Calculated properties

Within r2SCAN + spin-orbit coupling, positive charge carriers (holes) in WSr₃O₆ (space group P2₁/c, #14) (remark: The holes are so heavy that they may hop rather than move in bands, which the calculation assumes) is found to have a thermopower at room temperature for a doping level of 1e+18 cm⁻³ of 774 μV/K, a thermopower at room temperature for a doping level of 1e+19 cm⁻³ of 576 μV/K, a thermopower at room temperature for a doping level of 1e+20 cm⁻³ of 377 μV/K and a thermopower at room temperature for a doping level of 1e+21 cm⁻³ of 178 μV/K.

Within HSE06 + spin-orbit coupling, positive charge carriers (holes) in In₂BaTe₄ (space group Cccm, #66) is found to have a thermopower at room temperature for a doping level of 1e+18 cm⁻³ of 495 μV/K, a thermopower at room temperature for a doping level of 1e+19 cm⁻³ of 303 μV/K, a thermopower at room temperature for a doping level of 1e+20 cm⁻³ of 141 μV/K and a thermopower at room temperature for a doping level of 1e+21 cm⁻³ of 40 μV/K.

Within HSE06 + spin-orbit coupling, electrons in Ga2SnO4 (space group Ama2) is found to have a thermopower at room temperature for a doping level of 1e+18 cm⁻³ of -547 μV/K, a thermopower at room temperature for a doping level of 1e+19 cm⁻³ of -355 μV/K, a thermopower at room temperature for a doping level of 1e+20 cm⁻³ of -196 μV/K and a thermopower at room temperature for a doping level of 1e+21 cm⁻³ of -76 μV/K.

Within HSE06 + spin-orbit coupling, positive charge carriers (holes) in Ga₂Te₃ (space group Cc, #9) is found to have a thermopower at room temperature for a doping level of 1e+18 cm⁻³ of 375 μV/K, a thermopower at room temperature for a doping level of 1e+19 cm⁻³ of 194 μV/K, a thermopower at room temperature for a doping level of 1e+20 cm⁻³ of 75 μV/K and a thermopower at room temperature for a doping level of 1e+21 cm⁻³ of 32 μV/K.

CB electrons in GaSbO₄ (space group Cmmm, #65) was studied in HSE06 + spin-orbit coupling, where its thermopower at room temperature for a doping level of 1e+18 cm⁻³ equals -319 μV/K, its thermopower at room temperature for a doping level of 1e+19 cm⁻³ equals -140 μV/K and its thermopower at room temperature for a doping level of 1e+20 cm⁻³ equals -37 μV/K.

Holes in Hg2CdTe3 (space group Cc) was studied in HSE06 + spin-orbit coupling, where its thermopower at room temperature for a doping level of 1e+18 cm⁻³ equals 418 μV/K, its thermopower at room temperature for a doping level of 1e+19 cm⁻³ equals 240 μV/K, its thermopower at room temperature for a doping level of 1e+20 cm⁻³ equals 86 μV/K and its thermopower at room temperature for a doping level of 1e+21 cm⁻³ equals 27 μV/K.

Within r2SCAN + spin-orbit coupling, positive charge carriers (holes) in ZnCaSbF (space group P4/nmm, #129) (remark: The undoped crystal's own electrons and holes change the coefficient by 10 μV/K or more up to 10¹⁹ per cm³ at 600 K and up to 10¹⁹ at 900 K, and the second set's often at heavier doping and lower temperature too. Those values, of which some even have their sign reversed, hang on the gap, and on giving electrons and holes the same relaxation time. r2SCAN usually makes a gap too narrow. HSE06 gives these bands a gap of 0.76 eV) is found to have a thermopower at room temperature for a doping level of 1e+18 cm⁻³ of 476 μV/K, a thermopower at room temperature for a doping level of 1e+19 cm⁻³ of 281 μV/K, a thermopower at room temperature for a doping level of 1e+20 cm⁻³ of 139 μV/K and a thermopower at room temperature for a doping level of 1e+21 cm⁻³ of 58 μV/K.

Positive charge carriers (holes) in TiSrO₃ (space group P2₁/m, #11) was studied in r2SCAN + spin-orbit coupling, where its thermopower at room temperature for a doping level of 1e+18 cm⁻³ equals 705 μV/K, its thermopower at room temperature for a doping level of 1e+19 cm⁻³ equals 507 μV/K, its thermopower at room temperature for a doping level of 1e+20 cm⁻³ equals 311 μV/K and its thermopower at room temperature for a doping level of 1e+21 cm⁻³ equals 131 μV/K.

Electrons in ErBi (space group Fm-3m) was studied in HSE06, where its thermopower at room temperature for a doping level of 1e+18 cm⁻³ equals -5 μV/K, its thermopower at room temperature for a doping level of 1e+19 cm⁻³ equals -5 μV/K, its thermopower at room temperature for a doping level of 1e+20 cm⁻³ equals -6 μV/K and its thermopower at room temperature for a doping level of 1e+21 cm⁻³ equals -8 μV/K.

CB electrons in Sn₂K₂O₃ (space group I2₁3, #199) was studied in r2SCAN + spin-orbit coupling, where its thermopower at room temperature for a doping level of 1e+18 cm⁻³ equals -507 μV/K, its thermopower at room temperature for a doping level of 1e+19 cm⁻³ equals -310 μV/K, its thermopower at room temperature for a doping level of 1e+20 cm⁻³ equals -132 μV/K and its thermopower at room temperature for a doping level of 1e+21 cm⁻³ equals -62 μV/K.

Positive charge carriers (holes) in BiZnBa₂As (space group P2₁/m, #11) was studied in r2SCAN + spin-orbit coupling (remark: The undoped crystal's own electrons and holes change the coefficient by 10 μV/K or more up to 10¹⁸ per cm³ at 600 K and up to 10¹⁹ at 900 K, and the second set's often at heavier doping and lower temperature too. Those values hang on the gap, and on giving electrons and holes the same relaxation time. r2SCAN usually makes a gap too narrow. HSE06 gives these bands a gap of 0.57 eV), where its thermopower at room temperature for a doping level of 1e+18 cm⁻³ equals 324 μV/K, its thermopower at room temperature for a doping level of 1e+19 cm⁻³ equals 150 μV/K and its thermopower at room temperature for a doping level of 1e+20 cm⁻³ equals 55 μV/K.

Within r2SCAN + spin-orbit coupling, positive charge carriers (holes) in layered double perovskite CdCs₄Sb₂Cl₁₂ is found to have a thermopower at room temperature for a doping level of 1e+18 cm⁻³ of 651 μV/K, a thermopower at room temperature for a doping level of 1e+19 cm⁻³ of 453 μV/K, a thermopower at room temperature for a doping level of 1e+20 cm⁻³ of 255 μV/K and a thermopower at room temperature for a doping level of 1e+21 cm⁻³ of 57 μV/K.

Electrons in Ba4OCl6 (space group P63mc) was studied in r2SCAN + spin-orbit coupling, where its thermopower at room temperature for a doping level of 1e+18 cm⁻³ equals -477 μV/K, its thermopower at room temperature for a doping level of 1e+19 cm⁻³ equals -292 μV/K, its thermopower at room temperature for a doping level of 1e+20 cm⁻³ equals -164 μV/K and its thermopower at room temperature for a doping level of 1e+21 cm⁻³ equals -75 μV/K.

Within r2SCAN + spin-orbit coupling, CB electrons in Zn₂CdO₃ (space group Cc, #9) (remark: The undoped crystal's own electrons and holes change the coefficient by 10 μV/K or more up to 10¹⁸ per cm³ at 900 K, and the second set's often at heavier doping and lower temperature too. Those values hang on the gap, and on giving electrons and holes the same relaxation time. r2SCAN usually makes a gap too narrow. HSE06 gives these bands a gap of 1.72 eV) is found to have a thermopower at room temperature for a doping level of 1e+18 cm⁻³ of -232 μV/K, a thermopower at room temperature for a doping level of 1e+19 cm⁻³ of -85 μV/K and a thermopower at room temperature for a doping level of 1e+20 cm⁻³ of -27 μV/K.

Within HSE06 + spin-orbit coupling, electrons in K3(B12H12)Br (space group R-3m) is found to have a thermopower at room temperature for a doping level of 1e+18 cm⁻³ of -389 μV/K, a thermopower at room temperature for a doping level of 1e+19 cm⁻³ of -199 μV/K and a thermopower at room temperature for a doping level of 1e+20 cm⁻³ of -61 μV/K.

Within HSE06 + spin-orbit coupling, holes in Ba2In2O5 (space group P4/mmm) is found to have a thermopower at room temperature for a doping level of 1e+18 cm⁻³ of 582 μV/K, a thermopower at room temperature for a doping level of 1e+19 cm⁻³ of 384 μV/K, a thermopower at room temperature for a doping level of 1e+20 cm⁻³ of 191 μV/K and a thermopower at room temperature for a doping level of 1e+21 cm⁻³ of 49 μV/K.

CB electrons in TiSrF₆ (space group Fm3̄m, #225) was studied in r2SCAN + spin-orbit coupling (remark: The electrons are so heavy that they may hop rather than move in bands, which the calculation assumes), where its thermopower at room temperature for a doping level of 1e+18 cm⁻³ equals -834 μV/K, its thermopower at room temperature for a doping level of 1e+19 cm⁻³ equals -635 μV/K, its thermopower at room temperature for a doping level of 1e+20 cm⁻³ equals -437 μV/K and its thermopower at room temperature for a doping level of 1e+21 cm⁻³ equals -238 μV/K.

Positive charge carriers (holes) in skutterudite CoAs₃ (space group Im3̄, #204) was studied in HSE06 + spin-orbit coupling, where its thermopower at room temperature for a doping level of 1e+18 cm⁻³ equals 228 μV/K, its thermopower at room temperature for a doping level of 1e+19 cm⁻³ equals 83 μV/K and its thermopower at room temperature for a doping level of 1e+20 cm⁻³ equals 25 μV/K.

CB electrons in Sn₂CaSe₃ (space group Immm, #71) was studied in r2SCAN + spin-orbit coupling (remark: The undoped crystal's own electrons and holes change the coefficient by 10 μV/K or more up to 10¹⁸ per cm³ at 600 K and up to 10¹⁹ at 900 K, and the second set's often at heavier doping and lower temperature too. Those values hang on the gap, and on giving electrons and holes the same relaxation time. r2SCAN usually makes a gap too narrow. HSE06 gives these bands a gap of 0.72 eV), where its thermopower at room temperature for a doping level of 1e+18 cm⁻³ equals -415 μV/K, its thermopower at room temperature for a doping level of 1e+19 cm⁻³ equals -230 μV/K, its thermopower at room temperature for a doping level of 1e+20 cm⁻³ equals -107 μV/K and its thermopower at room temperature for a doping level of 1e+21 cm⁻³ equals -31 μV/K.

Positive charge carriers (holes) in SbO₅As (space group C2/c, #15) was studied in r2SCAN + spin-orbit coupling, where its thermopower at room temperature for a doping level of 1e+18 cm⁻³ equals 740 μV/K, its thermopower at room temperature for a doping level of 1e+19 cm⁻³ equals 542 μV/K, its thermopower at room temperature for a doping level of 1e+20 cm⁻³ equals 346 μV/K and its thermopower at room temperature for a doping level of 1e+21 cm⁻³ equals 157 μV/K.

Positive charge carriers (holes) in AlBiAsO₆ (space group P3̄1c, #163) was studied in HSE06 + spin-orbit coupling, where its thermopower at room temperature for a doping level of 1e+18 cm⁻³ equals 4 μV/K, its thermopower at room temperature for a doping level of 1e+19 cm⁻³ equals 5 μV/K, its thermopower at room temperature for a doping level of 1e+20 cm⁻³ equals 9 μV/K and its thermopower at room temperature for a doping level of 1e+21 cm⁻³ equals 29 μV/K.

Electrons in NdN (space group Fm-3m) was studied in HSE06, where its thermopower at room temperature for a doping level of 1e+18 cm⁻³ equals -406 μV/K, its thermopower at room temperature for a doping level of 1e+19 cm⁻³ equals -215 μV/K and its thermopower at room temperature for a doping level of 1e+20 cm⁻³ equals -72 μV/K.

CB electrons in bertrandite Be₄Si₂O₉H₂ was studied in r2SCAN + spin-orbit coupling, where its thermopower at room temperature for a doping level of 1e+18 cm⁻³ equals -410 μV/K, its thermopower at room temperature for a doping level of 1e+19 cm⁻³ equals -219 μV/K and its thermopower at room temperature for a doping level of 1e+20 cm⁻³ equals -72 μV/K.

CB electrons in WGe₂ (space group I4/mmm, #139) was studied in HSE06 + spin-orbit coupling, where its thermopower at room temperature for a doping level of 1e+18 cm⁻³ equals -6 μV/K, its thermopower at room temperature for a doping level of 1e+19 cm⁻³ equals -7 μV/K, its thermopower at room temperature for a doping level of 1e+20 cm⁻³ equals -7 μV/K and its thermopower at room temperature for a doping level of 1e+21 cm⁻³ equals -20 μV/K.